First-principles data

clean (0001) face of Al$_2$O$_3$ in the alpha phase, I atom (bonded to Al of the surface) of reacted TiI4 (split into I3Ti (on Al and O) and I (on Al)), coverage 0.73 × 10¹⁴ cm⁻² | HSE06 ΔSCF on r2SCAN+rVV10 geometries (remark: not checked against measurements; other products may be lower) | core-level I 3d5/2 binding-energy shift (relative to I bonded to Ti in gaseous titanium tetraiodide) -2.64 eV
single-layer GeS with the SnS-type structure, at +2% strain along the armchair axis with the other axis held, uniform polarization reversal at fixed lattice | HSE06 on r2SCAN+rVV10 geometries (remark: not checked against measurements; not at this method's own saddle) | activation barrier for polarization switching 645.03 meV per 4-atom cell
the reaction TaF4* → TaF3* + F* on Al-terminated Al3Ta(110) | harmonic transition-state theory on optB88-vdW//rev-vdW-DF2 (remark: the same calculation in rev-vdW-DF2 missed its lab check on barriers) | log10(k$_1$/s⁻¹), forward step, T = 200 °C 7.3 | log10(k$_1$/s⁻¹), forward step, T = 300 °C 8.3 | log10(k$_1$/s⁻¹), forward step, T = 400 °C 8.9 | log10 k$_b$ (s⁻¹ per site, unit coverages) at 300 °C 10.3
one Hf atom on free-standing pristine monolayer 1T-ZrS2, where it lands | r2SCAN+rVV10 | Bader effective charge of Hf, positive for electron loss 1.56 e | Hirshfeld magnetic moment of Hf 0.14 Bohr magnetons | total magnetic moment 2 Bohr magnetons | shortest Hf–S interatomic distance 2.37 Å | shortest Hf–Zr interatomic distance 3.22 Å